Calculated properties

AcBr2I (space group Cmcm), +1% uniaxial strain along [010] by PBE0 => calculated minimum direct band gap 4.661 eV
hexagonal Au3Zn (space group #187) by GGA-PBEsol (remark: without LO-TO splitting) => highest-frequency Γ mode without LO–TO splitting 211 cm-1